First-principles data

1. monoclinic HfO2 (P2_1/c), complex of a native oxygen interstitial and niobium replacing hafnium, charge -2, spin 1/2, about C1 symmetry, nucleus: Nb with 8 O at 2.03 to 2.37 Å, part of the defect and with the most spin: DD-PBE0 on HSE06 geometries (remark: transition-metal guests' couplings missed their lab check; much of the isotropic part may be the PAW potential's error; the PAW potential put a test molecule's isotropic part far off; the orbital term is left out, and may be large) isotropic hyperfine parameter a(⁹³Nb) -241 MHz